Q: What does PBEsol give for Ti12In2GaSn [P-6m2]?
A: The formation energy is -0.26 eV/atom.